Simulation summary

Hf5Ni21Pt5Te10 [I4] / DFT (r2SCAN) / shear modulus: 43 GPa / E: 106 GPa
Sc2ZrTaOs3Ir [Pmm2, orthorhombic] / DFT (r2SCAN) / ρ_calc: 14.09 g/cc / cohesive energy: 7.35 eV atom⁻¹ / DOS(EF): 0.134 per eV per atom
BaCuAl(201) surface [P2_13, cubic] / DFT (r2SCAN) / WF: 2.87 eV
ScTi5N3 [Pmn2_1, orthorhombic] / DFT (r2SCAN) / ρ_calc: 4.72 g/cc / formation energy ΔEcp relative to the most competing phases: 51 meV per atom / cohesive energy: 6.06 eV atom⁻¹ / DOS(EF): 0.44 per eV per atom
TlBa6Lu2Ta3O18 [C2/m, monoclinic] / DFT (r2SCAN) / average volume per atom: 14.8 Å³ per atom
Zn(NO3)2(110) surface [Pa-3, cubic] / DFT (r2SCAN) / specific surface energy: 0.29 J/m2
Ba2MnNi2 [P-3m1, trigonal] / r²SCAN+rVV10 / average volume per atom: 28.8 Å³ per atom
SrGa4O7 [C2/c, monoclinic] / DFT (r2SCAN) / calculated energy band gap: 3.21 eV
Lu4Co6NiGa [R-3m, rhombohedral] / DFT (r2SCAN) / formation energy per atom: -0.30 eV atom⁻¹
Zr3PS4 [R-3m, rhombohedral] / DFT (r2SCAN) / bulk modulus B: 33 GPa
Mg4InGa7Te16 [P-4, tetragonal] / DFT (r2SCAN) / average volume per atom: 32.8 Å³ per atom
BaOs2B2 [I4/mmm, tetragonal], face: (0 0 1) / DFT (r2SCAN) / A({001})/A_total from the Wulff construction: 42 %
Sc4Zr11GeS30 [C2/m, monoclinic] / DFT (r2SCAN) / bulk modulus B: 37 GPa
MgTi3N4 [Pm-3m, cubic] / DFT (r2SCAN) / average volume per atom: 9.5 Å³ per atom
Bi12IrTa2ReO28 [P1, triclinic] / hybrid DFT (HSE06) / calculated band gap with SOC: 1.20 eV / ρ_calc: 9.34 g/cc / formation energy ΔEcp relative to the most competing phases: 42 meV per atom
LiAl3SiB2O10 [Pc] / hybrid DFT (HSE06) / calculated direct band gap: 8.81 eV
Cu4ZnAl(113) surface [P4/nmm, tetragonal] / DFT (r2SCAN) / H adsorption energy (r2SCAN): -0.35 eV / ΔE_ads(CH3) at the r²SCAN level: 0.89 eV / difference in adsorption energy (H minus CH3) at the r2SCAN level: -1.24 eV
Fe5Ga2Al [I4/mmm, tetragonal] / DFT (r2SCAN) / ρ_calc: 7.35 g/cc / formation energy ΔEcp relative to the most competing phases: 91 meV per atom / cohesive energy: 4.15 eV atom⁻¹ / DOS(EF): 0.56 per eV per atom
W9PoO30 [P1] / r²SCAN+U / average volume per atom: 13.2 Å³ per atom
Sc5Sb2Te2 [Cmce, orthorhombic] / r²SCAN+rVV10 / calculated energy band gap: 0.00 eV
Fe2TeO6 [P321, trigonal] / r²SCAN+rVV10 / calculated direct band gap: 1.33 eV
CsInS2 [C2/c] / hybrid DFT (HSE06) / calculated energy band gap: 3.28 eV
In4Se3S3 [I4_1md, tetragonal], Ag(i) defect / r²SCAN+rVV10 (remark: may include the filling of a band) / interstitial silver binding energy: 0.06 eV
BaPbO2 [P2_1/c, monoclinic] / DFT (r2SCAN) / average volume per atom: 20.2 Å³ per atom